{"compound": "vacant O site with 2 N occupying 2 adjacent O sites, near the amorphous HfO2/amorphous InGaZn4O7 interface", "system": "0.6 Å into the a-InGaZn4O7 from interface 1", "method": "HSE", "remark": "one site in one model; the glass itself may hold the carrier; the defect moves or rebonds away from this site; includes a wider rearrangement of the stack; this method missed its lab check", "+4/+2 trap level above the valence band edge of amorphous InGaZn4O7 [eV]": 0.97, "+2/0 trap level above the valence band edge of amorphous InGaZn4O7 [eV]": 2.32}
{"compound": "near-interface oxygen vacancy in a-Al2O3/a-InGaZn4O7", "system": "0.2 Å into the a-Al2O3 from interface 1", "method": "HSE", "remark": "one site in one model; a metastable level; a nearby site is lower; a lower state of another sort isn't counted; this method missed its lab check", "+1/0 trap level above the valence band edge of amorphous InGaZn4O7 [eV]": 2.21}